Computed values

Task: estimate the GGA-PBEsol result for Fe$_6$Ga$_2$Al in C2/m.
Answer: average transport spin polarization P (phonon scattering only) 77 %, maximum current spin polarization in any direction (electron–phonon scattering only) 87 %, unsigned mean current spin polarisation with phonon scattering alone 77 % and electrical resistivity due to phonon scattering at 300 K along the least resistive direction 10.88 micro-ohm cm

Task: estimate the GGA-PBEsol result for Fe$_2$Pt$_3$Al in Cmmm.
Answer: average transport spin polarization P (phonon scattering only) 86 %, maximum current spin polarization in any direction (electron–phonon scattering only) 90 %, unsigned mean current spin polarisation with phonon scattering alone 86 % and electrical resistivity due to phonon scattering at 300 K along the least resistive direction 8.67 micro-ohm cm

Task: estimate the GGA-PBEsol result for Fe$_8$Ir in I4/mmm.
Answer: average transport spin polarization P (phonon scattering only) 30 %, maximum current spin polarization in any direction (electron–phonon scattering only) 33 %, unsigned mean current spin polarisation with phonon scattering alone 30 % and electrical resistivity due to phonon scattering at 300 K along the least resistive direction 10.90 micro-ohm cm

Q: What does GGA-PBEsol give for Fe$_8$Al in I4/mmm?
A: The average transport spin polarization P (phonon scattering only) is 60 %, the maximum current spin polarization in any direction (electron–phonon scattering only) is 62 %, the unsigned mean current spin polarisation with phonon scattering alone is 60 % and the electrical resistivity due to phonon scattering at 300 K along the least resistive direction is 17.46 micro-ohm cm.

Q: What does GGA-PBEsol give for Mn$_2$Fe$_3$Al$_3$ in Immm?
A: The average transport spin polarization P (phonon scattering only) is 61 %, the maximum current spin polarization in any direction (electron–phonon scattering only) is 72 %, the unsigned mean current spin polarisation with phonon scattering alone is 61 % and the electrical resistivity due to phonon scattering at 300 K along the least resistive direction is 18.18 micro-ohm cm.

Q: What does GGA-PBEsol give for YHf2Co9 in R-3m?
A: The average transport spin polarization P (phonon scattering only) is 85 %, the maximum current spin polarization in any direction (electron–phonon scattering only) is 85 %, the unsigned mean current spin polarisation with phonon scattering alone is 85 % and the electrical resistivity due to phonon scattering at 300 K along the least resistive direction is 61.45 micro-ohm cm.

Q: What does GGA-PBEsol give for D03 Fe3Co in Fm-3m?
A: The average transport spin polarization P (phonon scattering only) is 75 %, the maximum current spin polarization in any direction (electron–phonon scattering only) is 75 %, the unsigned mean current spin polarisation with phonon scattering alone is 75 % and the electrical resistivity due to phonon scattering at 300 K along the least resistive direction is 5.67 micro-ohm cm.

Q: What does GGA-PBEsol give for VFe4Co in P4/mmm?
A: The average transport spin polarization P (phonon scattering only) is 44 %, the maximum current spin polarization in any direction (electron–phonon scattering only) is 51 %, the unsigned mean current spin polarisation with phonon scattering alone is 44 % and the electrical resistivity due to phonon scattering at 300 K along the least resistive direction is 11.43 micro-ohm cm.

Task: estimate the GGA-PBEsol result for Mn$_3$Sn$_2$Ge in P6/mmm.
Answer: average transport spin polarization P (phonon scattering only) 74 %, maximum current spin polarization in any direction (electron–phonon scattering only) 97 %, unsigned mean current spin polarisation with phonon scattering alone 74 % and electrical resistivity due to phonon scattering at 300 K along the least resistive direction 4.76 micro-ohm cm

Task: estimate the GGA-PBEsol result for Mn$_3$Pd$_3$Au$_2$ in Cmmm.
Answer: average transport spin polarization P (phonon scattering only) -3 %, maximum current spin polarization in any direction (electron–phonon scattering only) 11 %, unsigned mean current spin polarisation with phonon scattering alone 3 % and electrical resistivity due to phonon scattering at 300 K along the least resistive direction 10.82 micro-ohm cm

Q: What does GGA-PBEsol give for WMo$_2$MnB$_4$ in Amm2?
A: The average transport spin polarization P (phonon scattering only) is -14 %, the maximum current spin polarization in any direction (electron–phonon scattering only) is 23 %, the unsigned mean current spin polarisation with phonon scattering alone is 14 % and the electrical resistivity due to phonon scattering at 300 K along the least resistive direction is 23.07 micro-ohm cm.

Q: What does GGA-PBEsol give for Ni$_{14}$AlSi in P4/mmm?
A: The average transport spin polarization P (phonon scattering only) is 77 %, the maximum current spin polarization in any direction (electron–phonon scattering only) is 83 %, the unsigned mean current spin polarisation with phonon scattering alone is 77 % and the electrical resistivity due to phonon scattering at 300 K along the least resistive direction is 7.74 micro-ohm cm.